r2SCAN+D3(BJ) run on C5H6N2O4 in P-1, at 6 GPa finished: computed minimum vertical band gap = 3.440 eV